{"formula": "Cu9Zn2Ge", "sg": "P4/mmm", "case": "neutral B interstitial, 48-atom cell, from the pure elements", "xc": "DFT-r2SCAN", "defect formation energy [eV]": 2.3}
{"formula": "LaScAgGa", "sg": "F-43m", "case": "neutral Ag vacancy, 32-atom cell, from the pure elements", "xc": "DFT-r2SCAN", "defect formation energy [eV]": 0.6}